Calculated properties

Within PET-OMat-S (machine-learned potential), CoAl4 (I4/mmm) is found to have a volume of 15 Å³ per atom. Within DFT (PBEsol), MgZrAuZn (F-43m) is found to have a volume of 18 Å³ per atom.